MACE-MPA-0+D3(BJ) (machine-learned potential) predicts that SrCd2TeO6 (#148) (remark: without LO-TO splitting) has a highest phonon wavenumber at q = 0 (without LO–TO splitting) of 689 cm^-1.

HSE06 gives CuAgB2S4 (I-4) (+2.4% biaxial strain in the (100) plane, other dimensions held) (remark: without LO-TO splitting) a highest phonon wavenumber at q = 0 (without LO–TO splitting) of 646 cm^-1.